Calculated properties

| formula | case | method | remark | offset of the highest occupied level from that of the polar Pca2_1 film, aligned at the anions [eV] | ΔEC relative to the polar Pca21 film (aligned at the anions) [eV] |
|---|---|---|---|---|---|
| Hf0.5Zr0.5O2 (polar orthorhombic Pca2₁) doped with Gd on 12.5% of the cation sublattice and charge-balanced by vacancies on 3.12% of O sites | coherent with the (111) plane of the polar phase at +2% biaxial strain, in its own most stable orientation, one SQS supercell (Hf14Zr14Gd4O62) | HSE06 on r2SCAN+rVV10 geometries | not checked against measurements; the polar phase is strongly distorted; the best-oriented polar phase is strongly distorted; 4f levels left out | 0.00 | 0.00 |
| Gd-substituted m-phase HfO2 (P21/c) with a Gd cation fraction of 6.25% and a compensating O-vacancy fraction of 1.56% | coherent with the (001) plane of the polar phase at +2% biaxial strain, in its own most stable orientation, one SQS supercell (Hf30Gd2O63) | HSE06 on r2SCAN+rVV10 geometries | not checked against measurements; 4f levels left out | 0.12 | 0.62 |
| antipolar orthorhombic (Pbca) ZrO2 with Y on 12.5% of the cation sites and compensating vacancies on 3.12% of the O sites | clamped to the polar phase's (001) plane at 0% biaxial strain, in its own lowest orientation, one quasi-random Zr28Y4O62 cell | HSE06 on r2SCAN+rVV10 geometries | not checked against measurements; a more distorted form of the stress-free polar phase is lower | -0.08 | 0.21 |
| polar orthorhombic (Pca21) HfO2 with Ce on 12.5% of the cation sites | coherent with the (001) plane of the polar phase at +2% biaxial strain, in its own most stable orientation, one SQS supercell (Hf28Ce4O64) | HSE06 on r2SCAN+rVV10 geometries | not checked against measurements | -0.01 | 0.06 |